DFT results

Crystal & Space group & System & Method & Lowest zone-centre optic mode frequency (negative when imaginary) [1/cm] \\
\hline
Zn2STe & P3m1 & -0.75% biaxial strain in the (11-20) plane & Stillinger-Weber (force field) & 84.48 \\
tetragonal Pt6InBi & P4/mmm, tetragonal & - & PET-MAD-S 1.6 (machine-learned potential) & 60.01 \\